TiWFe4 (F-43m) was studied in r²SCAN, where its bare intraband plasma frequency ħω_p equals 3.62 eV, its position of the lowest plasmon resonance equals 9.64 eV, its opaque-surface solar absorptance α_sol equals 39 %, its luminous transmittance of a 10 nm thick film equals 14 % and its interband ε2 averaged over 800–2500 nm equals 49.